Computed values

HI(ads) + O(ads) → OH(ads) + I(ads) on Al-terminated NiAl(100) by optB88-vdW//rev-vdW-DF2 (remark: the same calculation in rev-vdW-DF2 missed its lab check; probably too high; no saddle, as the path falls straight to the products; the top lies below the separated reactants or products) -> activation energy along the proposed path, from separately adsorbed reactants -0.17 eV
Ru(CH3)F4* + H* → RuF4* + CH4* on RuAl(110) (Al/Ru termination) by optB88-vdW//rev-vdW-DF2 (remark: the same calculation in rev-vdW-DF2 missed its lab check; the barrier may be far too high, as the top wasn't joined to the reactant; no saddle, as the path falls straight to the products) -> activation energy along the proposed path, from separately adsorbed reactants 1.20 eV
the reaction MoBr4* + H* → MoBr3* + HBr* on Mo(110) precovered with 10.7 H per nm², 1.12 nm² cell by RPBE//rev-vdW-DF2 (remark: it may split as it lands; the barrier may be too high, as the path starts above the reactants' lowest state; no saddle, and the path may rise further) -> activation energy along the proposed path, from separately adsorbed reactants 2.98 eV
surface step dmap* + H2O2* → Hdmap* + OOH* over the (111) facet of Ni, Hdmap: 1-dimethylamino-2-propanol, dmap: 1-dimethylamino-2-propoxide by optB88-vdW//rev-vdW-DF2 (remark: the same calculation in rev-vdW-DF2 missed its lab check; close to its periodic image, so may depend on the cell's size; no saddle was found on the path; a reactant or product has no intact minimum; further bonds break past the saddle) -> activation energy along the proposed path, from separately adsorbed reactants 0.21 eV